Simulation summary

| compound | symmetry | method | remark | result |
|---|---|---|---|---|
| TaVRu2 | P4/mmm, tetragonal | DFT-PBEsol | - | Debye temperature (elastic) 337.0 K |
| KScHf2O6 | Imm2, orthorhombic | HSE06+BSE | - | binding energy of the lowest Q = 0 exciton 0.755 eV; lowest optically allowed excitonic transition energy 5.058 eV; index of refraction n at a wavelength of 589 nm accounting for electron-hole attraction 2.078 |
| ZnCd2HgS3Se | Pm | PBEsol+D3 | doubtful: it includes the strain energy of another functional's geometry | ΔE_mix vs. Pm Cd3HgS3Se and Pm Zn3HgS3Se 11.35 meV/atom |
| MgSiSb2 | Cm, monoclinic | BEEF-vdW | - | DOS within ~0.2 eV of EF 0.113 states/eV per atom |